Simulation summary

Q: What does MACE-MPA-0 (machine-learned potential) give for Ge3Sn3N8 (P-6)?
A: The c44 is 38.71 GPa and the max. Γ phonon freq. (computed cell) is 729.2 cm-1.

Task: estimate the PET-OMat-S (machine-learned potential) result for AlGa2PAs2 (I-4m2).
Answer: c44 52.07 GPa

Task: estimate the DFT (LDA) result for AlSc2YO6 (R3).
Answer: c44 87.23 GPa, max. Γ phonon freq. (computed cell) 669.7 cm-1, alloy formation enthalpy from the R3 parent compounds YAl3O6 and YSc3O6 50.32 meV per atom, Poisson's ratio (Voigt–Reuss–Hill average) 0.314, longitudinal wave speed cL in a polycrystal 8.230 km/s and vt (polycrystal) 4.290 km/s

Task: estimate the PET-OMat-S (machine-learned potential) result for SnSi5Ge6 (P3m1).
Answer: c44 39.92 GPa, Poisson's ratio (Voigt–Reuss–Hill average) 0.220 and HV (empirical estimate) 6.833 GPa

Q: What does MACE-MPA-0 (machine-learned potential) give for NbFeBa2O6 (P4/mmm) (remark: not the ground state)?
A: The c44 is 82.03 GPa and the Poisson's ratio (Voigt–Reuss–Hill average) is 0.264.

Q: What does DFT (PBEsol) give for half-Heusler NiHfSi?
A: The c44 is 93.66 GPa, the Poisson's ratio (Voigt–Reuss–Hill average) is 0.264, the longitudinal wave speed cL in a polycrystal is 5.603 km/s, the vt (polycrystal) is 3.173 km/s and the Debye temperature ΘD from the average sound velocity is 419.4 K.

Task: estimate the PET-OMat-S (machine-learned potential) result for In3P2As (I-4m2).
Answer: c44 38.60 GPa, Poisson's ratio (Voigt–Reuss–Hill average) 0.272, HV (empirical estimate) 4.387 GPa, longitudinal wave speed cL in a polycrystal 4.373 km/s, vt (polycrystal) 2.448 km/s and Debye temperature ΘD from the average sound velocity 268.9 K

Task: estimate the MACE-MPA-0 (machine-learned potential) result for LaGe2NbO8 (I-4m2).
Answer: c44 48.07 GPa, max. Γ phonon freq. (computed cell) 829.7 cm-1, Poisson's ratio (Voigt–Reuss–Hill average) 0.345, longitudinal wave speed cL in a polycrystal 6.528 km/s, vt (polycrystal) 3.173 km/s and Debye temperature ΘD from the average sound velocity 450.2 K